First-principles data

## trigonal Y₃AsS₂ [No. 164]
r2SCAN+D3(BJ) results
V/N: 22.0 Å³/atom

## tetragonal Rb₂SeBr₄ [No. 139], under biaxial strain of -1% in the (110) plane
HSE06 hybrid DFT results
calculated bandgap energy: 2.89 eV

## rhombohedral KRhS₂ [No. 166]
r2SCAN meta-GGA results
remark: doubtful: the gap is so narrow that the bands may be inverted
hole conductivity effective mass (directional harmonic mean): 1.409 m_0

## hexagonal Sn₂PbTe₃ [No. 182]
DFT (PBEsol) results
V/N: 32.4 Å³/atom

## rhombohedral Al₄AsSb₃ [No. 160]
TPSS results
remark: doubtful: it includes the strain energy of another functional's geometry
enthalpy of formation: -0.19 eV atom⁻¹

## rhombohedral SnGeSSe [No. 160], under biaxial strain of +3% in the (0001) plane
PBEsol on HSE06 bands + spin-orbit coupling results
remark: doubtful
mean mobility of electrons over crystal directions at 300 K: 234.9 cm² V⁻¹ s⁻¹
mean electron mobility in the plane of strain at 300 K: 209.9 cm² V⁻¹ s⁻¹
μ_n (300 K, normal to strain plane): 284.9 cm² V⁻¹ s⁻¹
direction-averaged hole drift mobility at 300 K: 309.3 cm² V⁻¹ s⁻¹
average μ_h in the strain plane at 300 K: 258.9 cm² V⁻¹ s⁻¹
p-type carrier mobility at 300 K, perpendicular to the plane of applied strain: 410.0 cm² V⁻¹ s⁻¹

## hexagonal CaZnSi [No. 194]
HSEsol results
calculated bandgap energy: 0.00 eV

## PtAg3 [Pm-3m], +2% biaxial strain in the (111) plane
r2SCAN+SOC results
remark: doubtful
mean Fermi speed: 9.101 10⁵ m/s

## Mo2S2SeTe [Cm]
r2SCAN+rVV10 results
calculated bandgap energy: 0.74 eV

## tetragonal Ag₂InBS₄ [No. 82]
HSE06 hybrid DFT results
calculated bandgap energy: 2.17 eV

## tetragonal LiSr₂AgO₄ [No. 123]
rVV10 results
lowest zone-center optical phonon frequency (negative if imaginary): 98.99 cm⁻¹

## monoclinic Co₂NiAl₃ [No. 12], under biaxial strain of -4.5% in the (001) plane
r2SCAN+rVV10 results
calculated bandgap energy: 0.00 eV

## tetragonal TiNiCo₅ [No. 123]
WC results
magnetic moment: 1.08 μB per atom

## monoclinic ScNi₂B₂ [No. 15], fixed YNi₂B₂ cell
HSE06 hybrid DFT results
calculated bandgap energy: 0.00 eV

## SnGe [C2/m], at 4 GPa
mBEEF results
electronic density of states near the Fermi level (within about 0.2 eV): 0.007 states/eV per atom

## hexagonal HfPt₂Ga [No. 194]
HSE06 hybrid DFT results
remark: without LO-TO splitting
maximum zone-center phonon frequency (no LO-TO splitting): 226 cm⁻¹

## cubic K₂ZrTaO₆ [No. 225]
r2SCAN meta-GGA results
remark: doubtful
electrical resistivity at 300 K: 40.7 μΩ-cm

## monoclinic La₄S₄TeSe [No. 12]
PET-OMAD-S (machine-learned potential) results
Θ_D (elastic): 172.2 K

## BaIrF6 [R-3m], +1.5% biaxial strain in the (11-20) plane
HSE06 hybrid DFT results
magnetic moment: 0.12 μB per atom

## orthorhombic Sr₂Au₂ZnSi₅ [No. 38], uniaxial strain ∥ [100]: +1%
MACE-MPA-0 (machine-learned potential) results
strain energy E_s: 0.318 meV per atom
σ (uniaxial, tension positive): 0.512 GPa

## tetragonal Cs₂K₂Mg₄SbAs₃ [No. 107], under biaxial strain of -0.75% in the (001) plane
PET-OMAD-S (machine-learned potential) results
lowest zone-center optical phonon frequency (negative if imaginary): 51.70 cm⁻¹

## NbW3 [Immm], at 6 GPa
SevenNet-0 (machine-learned potential) results
remark: without LO-TO splitting
maximum zone-center phonon frequency (no LO-TO splitting): 196 cm⁻¹

## rhombohedral SnZnSe₂ [No. 160], at 2 GPa
PET-OMat-S+D3(BJ) (machine-learned potential) results
V/N: 25.2 Å³/atom

## monoclinic Cu₄Zr₂Se₃S₃ [No. 8], under biaxial strain of -3% in the (001) plane
DFT (PBEsol) results
remark: without LO-TO splitting
maximum zone-center phonon frequency (no LO-TO splitting): 356 cm⁻¹

## orthorhombic TaNbNi [No. 69]
HSE06 hybrid DFT results
electronic density of states near the Fermi level (within about 0.2 eV): 0.813 states/eV per atom

## orthorhombic gallium vanadate [No. 63], fixed AlVO₄ cell
DD-r2SCANH results
calculated minimum direct band gap: 5.795 eV

## Mg2CdZnTeSe3 [Pmm2]
r2SCAN meta-GGA results
average high-frequency dielectric constant: 5.484
static refractive index n(0) averaged over directions: 2.342

## triclinic Na₃LiH₄Te₄ [No. 1]
EV93 results
average electron effective mass: 0.65 m_0

## cubic MgCo₂In [No. 225]
r2SCAN+rVV10 results
electronic density of states near the Fermi level (within about 0.2 eV): 0.534 states/eV per atom
mean Fermi speed: 4.371 10⁵ m/s

## tetragonal TaNbRu₄Pt₂ [No. 139]
optPBE-vdW results
V/N: 15.2 Å³/atom

## tetragonal KRb₃In₄Pb₂Sn₂ [No. 107]
r2SCAN+rVV10 results
remark: doubtful
electronic density of states near the Fermi level (within about 0.4 eV): 0.221 states/eV per atom

## triclinic Na₃InI₂Cl₄ [No. 2], under biaxial strain of +1% in the (001) plane
PET-OMAD-S+D3(BJ) (machine-learned potential) results
lowest zone-center optical phonon frequency (negative if imaginary): 38.01 cm⁻¹